Simulation summary

hexagonal TaSi2 (tantalum disilicide) in P6_222, N bound to the Si vacancy, N next to 1 Si and 2 Ta
functional: RPBE on rescaled r2SCAN geometries
remark: not checked against measurements
binding energy of interstitial N to the vacancy (positive if they attract, without zero-point energy): 1.18 eV
binding energy of interstitial N to the vacancy (positive if they attract, with zero-point energy from r2SCAN): 1.20 eV

hexagonal TiB2 (titanium diboride) in P6/mmm, N bound to the B vacancy, N next to 3 B
functional: r2SCAN+rVV10 on rescaled r2SCAN geometries
remark: not checked against measurements
binding energy of interstitial N to the vacancy (positive if they attract, without zero-point energy): 4.99 eV
binding energy of interstitial N to the vacancy (positive if they attract, with zero-point energy from r2SCAN): 5.04 eV